DFT results

## Ga₂O₃(010) (β phase, bare surface), ligand transfer O* + MoF6 → O-MoF5* + F*, which hands F to a top Ga atom (originally bonded to 3 O), lateral cell area of 1.37 nm²
r2SCAN+rVV10 results
remark: the surface is metastable, as it has a lower form
F-Ga distance at the transition state (a bond that the reaction forms): 1.76 Å
Mo-O distance at the transition state (a bond that the reaction forms): 2.01 Å
Mo-F distance at the transition state (a bond that the reaction breaks): 2.93 Å
lower bound on the transition state's imaginary frequency: 59 cm-1